Within r2SCAN+rVV10, an I atom (bonded to Hf, and to Zr of the surface; accepting an H bond from O; one of 2 alike) of intact adsorbed HfI4 on monoclinic ZrO2(-111) hydroxylated to 4.5 bridged OH groups/nm² (areal coverage of 0.75 per square nanometer) (remark: a bond of the surface opens) is found to have a bond length I-Hf of 2.81 Å, a bond length I-Zr (to the surface) of 3.36 Å, a hydrogen-bond length from H to its acceptor (accepted from O) of 2.74 Å and a height above the adsorbate-free surface's top heavy atom of 1.6 Å. Within r2SCAN+rVV10, an I atom (bonded to Hf; one of 3 alike) of intact adsorbed HfI4 on fluorinated monoclinic HfO2(-111), with 18.3 F per nm² (coverage 0.76 per nm²) (remark: the surface is metastable, as it has a lower form; at best metastable, as a reacted form is lower; a bond of the surface opens) is found to have a bond length I-Hf of 2.68 Å and a height above the adsorbate-free surface's top heavy atom of 3.5 Å.